Calculated properties

r2SCAN+rVV10 gives monoclinic NbP$_2$Se$_7$ [C2/m] (no spin) an E$_{form}$ of -0.4 eV per atom.
r2SCAN+rVV10 gives monoclinic Nb$_2$VSe$_8$S [P2$_1$/m] a largest local moment of 1.15 μB, a spontaneous magnetization of 0.00 T, a magnitude of the spin polarization at the Fermi level of 0.00 % and an energy by which FM order is favored over the best competing order of -16.1 meV per magnetic atom.
r²SCAN predicts that ScGaHfO5 [Pnnm] has a calculated density of 5.29 g/cc, a formation energy ΔE$_{cp}$ relative to the most competing phases of 95 meV per atom and an E$_{coh}$ per atom of 6.62 eV per atom.
r²SCAN gives monoclinic Hf$_2$TiO$_6$ [C2/c] a mean atomic volume of 11 Å3/atom.
r2SCAN+U predicts that monoclinic CoZrRuO$_6$ [P2/m] has a largest local moment of 1.46 μB, a spontaneous magnetization of 0.00 T and an energy by which FM order is favored over the best competing order of -42 meV per magnetic atom.
r²SCAN predicts that monoclinic Cr$_2$NiIn [C2/m] has a calculated density of 7.52 g/cc, a formation energy ΔE$_{cp}$ relative to the most competing phases of 102 meV per atom, an E$_{coh}$ per atom of 3.52 eV per atom and a total DOS at the Fermi energy of 0.32 per eV per atom.
r²SCAN gives cubic KWO$_3$ [Pm$\bar{3}$m] a shear modulus of elasticity of 137 GPa and a Young's modulus of elasticity of 343 GPa.
r²SCAN predicts that Y2Fe3CoSi4 [P4/nmm] has an E$_{form}$ of -0.6 eV per atom.
r²SCAN predicts that cubic CdMn$_3$S$_4$ [P$\bar{4}$3m] has a bulk modulus K of 60 GPa.
r²SCAN predicts that tetragonal Mo$_2$O$_3$ (molybdenum(III) oxide) [P4/mbm] (no spin) has a mean atomic volume of 13 Å3/atom.
r²SCAN predicts that orthorhombic RbPO$_3$ (rubidium metaphosphate) [P2$_1$2$_1$2$_1$] has a calculated density of 3.30 g/cc, a formation energy ΔE$_{cp}$ relative to the most competing phases of -83 meV per atom and an E$_{coh}$ per atom of 4.98 eV per atom.
r²SCAN predicts that a (100) slab of cubic Sm$_3$YS$_4$ [Pm$\bar{3}$m] has a surface energy of 0.7 J m-2.